Computed values

scalar-relativistic PBE0 run on cobalt–bromine neutral-atom pair in isolation, lowest electronic state found, relative to the separated-atom limit (remark: not checked against measurements) finished: two-body interaction energy at 1.2 Å separation = 38.67 eV, two-body interaction energy at 1.3 Å separation = 23.52 eV, two-body interaction energy at 1.4 Å separation = 13.80 eV, two-body interaction energy at 1.5 Å separation = 7.491 eV, two-body interaction energy at 1.6 Å separation = 3.269 eV, two-body interaction energy at 1.8 Å separation = -1.176 eV
r²SCAN run on amorphous InGaZnO_x (In/Ga/Zn molar ratio 3/2/1), In atom (neighbours O at 2.01, 2.14, 2.20 and 2.22 Å; H at 1.85 Å; nearest metal Ga at 2.86 Å; 1.85 Å from the defect) at an O vacancy holding one H (charge +1; as H on metal; the missing O was bonded to 3 In and 1 Ga; nearest metals In at 1.9 Å, In at 2.2 Å, In at 2.6 Å, Ga at 2.7 Å and In at 3.8 Å) (remark: not checked against measurements; a learned potential made the glass; without the cell's charged background, about 0.2 eV higher per unit of positive charge; with the core hole its sign may differ) finished: In 1s binding energy shift without final-state effects, relative to the In average in the defect-free film = 0.26 eV, ΔEB(In 1s, initial state) with respect to the same site in the defect-free cell = 0.23 eV
r2SCAN-D4//PBE0-D3(BJ) run on gas-phase reaction Sc(dmap)3 → Sc(dmap)2 + dmap, dmap: 1-dimethylamino-2-propoxo (remark: not checked against measurements; the functionals disagree widely) finished: bond dissociation enthalpy, ΔH_298 = 468.7 kJ/mol
HSE06 on r2SCAN geometries run on low-density amorphous InGaZnO4 (4.75 g/cm³), O atom (bonded to 1 In, 1 Ga and 1 Zn; to 2 In, 1 Ga and 1 Zn without the defect; 3.52 Å from the defect) at interstitial H (charge -1; as a hydroxyl; nearest metals Ga at 2.3 Å, In at 2.6 Å, Zn at 3.0 Å, Ga at 3.1 Å and In at 3.1 Å) (remark: such values missed their lab check; a learned potential made the glass; metals trap two of the electrons, and in HSE06 such forms are almost never as stable as charge +1) finished: ¹⁷O quadrupolar coupling constant C_Q = 4.96 MHz
LAK on r2SCAN geometries run on amorphous In-Ga-O with In:Ga = 1:2, O atom (bonded to 2 In and 1 Ga at 1.86 to 2.15 Å), defect-free quenched configuration #2 (remark: such values missed their lab check; a learned potential made the glass) finished: ¹⁷O quadrupolar coupling constant C_Q = 4.04 MHz
HSE06 on r2SCAN geometries run on amorphous Ga-Zn-O with Ga:Zn = 5:1, Ga atom (neighbours O at 1.88, 1.88 and 1.89 Å; nearest metal Ga at 2.80 Å; 2.16 Å from the defect) with the most spin in its sphere at an O vacancy holding one H (charge 0; as H on metal; the missing O was bonded to 3 Ga; nearest metals Ga at 1.7 Å, Ga at 2.2 Å, Ga at 2.4 Å, Ga at 3.1 Å and Zn at 3.5 Å) (remark: a learned potential made the glass; this form is never the stable one in HSE06) finished: s-channel spin population in the atom's projector augmented-wave sphere = 0.197 electrons, p-orbital spin population in the atom's PAW sphere = 0.128 electrons, d spin density integrated over the atom's PAW sphere = 0.006 electrons
r2SCAN-D4/SMD//B3LYP-D4 with no outer waters run on aqueous conversion of [Zr(H3SiO4)2(OH)2(H2O)3] (pentagonal bipyramidal, singlet, ligand bound by 2 O, protonated at O ×6) to [Zr(H3SiO4)2(OH)2(H2O)] (trigonal bipyramidal, singlet, ligand bound by 2 O, protonated at O ×6), balanced by liquid water; ligand, in any protonation state: silicate (remark: not checked against measurements) finished: ΔG° at 25 °C = -1.2 kJ/mol
RPBE//rev-vdW-DF2 run on reaction cyclo[CH2CH2CH2CHCHCH]* → chd* + H* on Al-terminated RuAl(100), chd: 1,3-cyclohexadiene finished: forward activation barrier from the adsorbed reactant = 1.38 eV
GGA-PBEsol run on α-cristobalite SiO2(101) slab bearing 4.9 single silanols (≡Si-OH) per square nanometer of surface, band of the C-N stretch of N bonded to C and Mo (mixed with the skeletal bend at C bonded to three C and N; Mo-N stretch of N bonded to C and Mo; one mode per cell) at the reacting site after the step O-H* + Mo(NtBu)2(NMe2)2 → O-Mo(NtBu)2(NMe2)* + HNMe2, cell area 1.6 nm² (remark: the product may have lower forms) finished: average length of the stretching bonds = 1.442 Å
ωB97M-V//r2SCAN+rVV10 run on bare bixbyite In2O3(111), reaction In* + CH3COOH(g) → In(CH3COO)* + H* (on O) at a top In atom (originally bonded to 5 O), 1.78 nm² cell (remark: not checked against measurements; a state may be metastable) finished: reaction energy of the ligand uptake step = -2.30 eV
HSE06 (partly with r2SCAN force constants) + T-matrix and Boltzmann transport run on 4H-SiC (space group P63mc), O on C's site, 4H polytype, hexagonal (h) C site, neutral, O relaxed off the site, 1e20 defects/cm³, 300 K, relaxation-time approximation (remark: the same calculation in r2SCAN missed its lab check; from a small supercell, whose images affect the defect strongly) finished: upper cutoff frequency for 50% of the cumulative phonon thermal conductivity = 2.6 THz, cutoff phonon mean free path for 50% accumulation of κ_lat = 1200 nm
RPBE ΔSCF on r2SCAN+rVV10 geometries run on clean (110)-oriented RuO2 surface, surface O atom (bonded to 2 Ru; level with the surface's top heavy atom; one of 6 alike) finished: BE(O 1s) relative to the Fermi edge with single-line experimental calibration = 528.64 eV, ΔBE(O 1s) vs. the substrate peak = -0.90 eV
RPBE run on diffusion of the Si vacancy along the (114)[1-10] symmetric tilt grain boundary in C11b MoSi2 (remark: not checked against measurements) finished: defect segregation energy with respect to bulk MoSi2 (negative = bound) = -2.33 eV
r2SCAN+rVV10//rev-vdW-DF2 run on C2H2 adsorbed on Rh(111) with an O precoverage of 11.9 nm⁻², surface cell area 1.01 nm² (remark: the same calculation in rev-vdW-DF2 missed its lab check on clean surfaces; the layer rearranges into a higher form than its reference, and a lower one may exist; the slab's lower magnetic state isn't used) finished: adsorption energy ΔE_ads (exothermic negative) = -1.98 eV, ΔΔE_ads vs. clean surface (positive = weaker binding) = 1.17 eV
r2SCAN+rVV10 run on lone Mo adatom on 3% biaxially compressed Cu(111) finished: nearest-neighbor Cu distance at the saddle point of the minimum-barrier hop = 2.54 Å, Δz from the clean surface's topmost atom, at the saddle point of the hop with the lowest activation energy = 2.09 Å, q_Bader(TS), lowest-barrier hop = 0.44 e, magnitude of the adatom's Hirshfeld magnetic moment (spin only) at the easiest hop's transition state = 4.26 μB
optB88-vdW//rev-vdW-DF2 run on bond scission of adsorbed MoHF5 that gives MoF5* and H* on molybdenum (110) (remark: the same calculation in rev-vdW-DF2 missed its lab check; the barrier may be too low, as DFT didn't follow the whole path) finished: forward activation barrier from the adsorbed reactant = 0.53 eV
DD-PBE0 run on substitutional N at the O site in a-InGaZnO with In:Ga:Zn = 2:1:2, site: O, original bond lengths: O–Zn 1.93 and 1.93 Å, O–In 2.16 and 2.22 Å (remark: a learned potential made the glass; not checked against measurements, and a related check on crystals missed; a single hole may be bound too weakly; one site in one model) finished: effective U parameter (correlation energy) = -0.12 eV
r2SCAN+rVV10 run on clean TiN (100) facet, 1-hexene adsorbed, 1.16 nm² supercell (remark: crowded by its periodic images) finished: change in surface dipole moment per simulation cell upon adsorption (positive when its positive end faces outward) = 0.20 e Å, change in work function upon adsorption = -0.33 eV, ZPE correction to the adsorption energy = 0.00 eV, harmonic entropy change of adsorption, ΔS_ads(250 °C, 1 bar) = -180 J/(mol K)
PBEsol on HSE06 geometries run on ZnO, Ag at the Zn position, charge 0, spin 1/2, about C3v symmetry, nucleus: Ag with 4 O at 2.08 to 2.21 Å, part of the defect and with the most spin finished: site spin magnetisation (Voronoi-cell integration) = 0.340 electrons
HSE06-D3(BJ)//r2SCAN+rVV10 run on clean (100) surface of Si0.5Ge0.5 with p(2×2) ordering of buckled dimers, reaction PH3 → PH2* + H*, 1.22 nm² supercell (remark: r2SCAN+rVV10 missed its lab check on barriers; a lower path may exist; one random arrangement of the alloy) finished: activation energy from the adsorbed state = 0.62 eV, transition-state level, with the zero of energy at the separated reactants = -0.75 eV
GGA-PBEsol run on cubic Al2Ca (space group Fd-3m, cubic), chemical (antisite) disorder, chemical long-range order 0.76 on a scale from 0 for random to 1 for ordered finished: Fermi-level DOS per atom = 0.50 states/(eV atom), total energy per atom referenced to the perfect lattice = 0.132 eV/atom
GGA-PBEsol run on ferroelectric orthorhombic HfO2, C_i diffusion, path: the lowest for long-range travel along one line, charge -2 (remark: a rival form or path lies close; not checked against measurements) finished: pressure derivative of the migration barrier, dE_m/dP = 4.1 Å3, strain derivative of the migration barrier for biaxial strain in the (001) plane (tensile positive) = -161 meV/%, strain coefficient of the migration energy under uniaxial tension along [100] = -12 meV/%
HSE run on wurtzite GaN (space group P63mc), Na on Ga's site, charge -1, spin 1/2, about Cs symmetry finished: spin population summed over all Ga atoms = -0.02 electrons, spin population summed over all N atoms = 0.99 electrons, spin population summed over all Na atoms = 0.03 electrons
harmonic transition-state theory on rev-vdW-DF2 run on the reaction Al(C2H5)* + H* → Al* + C2H6* on Al-terminated Al3Ta(110) (remark: this method missed its lab check on barriers) finished: log10 of the backward rate constant in site⁻¹ s⁻¹ at 300 °C and unit coverages = -4.1
HSE06 on r2SCAN geometries run on amorphous InGaZnO_x (In/Ga/Zn molar ratio 1/3/6), O atom (bonded to 1 Ga and 3 Zn; 2.99 Å from the defect) at an O vacancy (charge 0; the missing O was bonded to 1 Ga and 3 Zn; nearest metals Ga at 1.6 Å, Zn at 1.6 Å, Zn at 1.9 Å, Zn at 2.5 Å and Zn at 3.3 Å) (remark: such values missed their lab check; a learned potential made the glass) finished: ¹⁷O quadrupolar coupling constant C_Q = 3.81 MHz
r²SCAN run on amorphous In-Ga-O with In:Ga = 3:1, In atom (bonded to 5 O; to 6 O without the defect; 3.99 Å from the defect) at an O vacancy holding one H (charge +1; as H on metal; the missing O was bonded to 1 In and 2 Ga; nearest metals Ga at 1.7 Å, In at 2.2 Å, Ga at 2.4 Å, Ga at 2.7 Å and Ga at 3.5 Å) (remark: not checked against measurements; a learned potential made the glass; without the cell's charged background, about 0.2 eV higher per unit of positive charge; with the core hole its sign may differ) finished: In 1s binding energy shift without final-state effects, relative to the In average in the defect-free film = -0.04 eV, ΔEB(In 1s, initial state) with respect to the same site in the defect-free cell = 0.20 eV
r2SCAN+rVV10//rev-vdW-DF2 run on AlH(CH3)2F + RhF5 → Al(CH3)2F + RhHF5 reaction with all species adsorbed on Al/Rh-terminated RhAl(110) (remark: this method puts whole depositions too far uphill; a pose with a barely broken bond is lower; the surface itself rearranges) finished: reaction energy for separately adsorbed reactants and products = 1.59 eV
BEEF-vdW on rescaled rev-vdW-DF2 geometries run on Ge in place of one Nb atom 4.1 Å below the Si-terminated NbSi2(10-12) surface (remark: the same calculation in rev-vdW-DF2 missed its lab check on pure metals) finished: formation energy of substitutional Ge on the Nb site (referenced to the elemental solids) = 4.48 eV
rev-vdW-DF2//r2SCAN+rVV10 run on otherwise H-terminated Si(001)-(2×1), reaction SnH2* → Sn* + H2(g) (elimination from an adsorbed fragment; the group's H leaves with one of its own H atoms) bridging neighbouring atoms of two dimers in one row (Si and Si), 2.36 nm² supercell (remark: not checked against measurements) finished: activation energy = 1.42 eV, reverse activation barrier Ea,r with respect to the adsorbed products = 1.07 eV
PBEsol on r2SCAN+rVV10 geometries run on anatase-phase TiO2 in which tin replaces 1 of the titanium atoms in 8 formula units, (101)-oriented film under 0% biaxial strain, space group P-42m, axes of the ideal anatase cell (remark: this method missed its lab check) finished: electronic dielectric constant along a = 6.40, bb component of the electronic dielectric tensor = 6.40, ε∞ along c = 5.95
rev-vdW-DF2 run on solid Zr2(C6H15NSi)2(NMe2)4 (C6H15NSi has SMILES CC(C)(C)[Si](C)(C)[N-2]), molecular crystal, space group P21/c, 2 formula units per primitive cell finished: mean Zr–N bond distance = 2.072 Å, mean bridged Zr-Zr distance = 3.105 Å, minimum intermolecular H–H distance = 2.20 Å, minimum intermolecular C–H distance = 2.88 Å, minimum intermolecular C–C distance = 3.65 Å
RPBE run on H2 adsorbed on Ir(111), with a quarter layer of O in fcc hollows (2×2), coverage 0.98 per nm², reacted: split into 2 × H (on Ir), 1 H-H bond opened (remark: not checked against measurements) finished: reactive adsorption energy E_ads vs. gas-phase adsorbate (more negative = stronger binding) = -0.43 eV